| Crystal | Symmetry | System | Functional | Result |
|---|---|---|---|---|
| HfSSe | - | nanosheet, +1.6% uniaxial strain along the shortest lattice vector, other dimensions fixed | GGA-PBE | valence band maximum below the vacuum level 5.80 eV |
| YNbO<sub>4</sub> (yttrium niobate) | P2<sub>1</sub> | - | r²SCAN | reciprocal of the direction-averaged inverse hole effective mass 1.774 mₑ |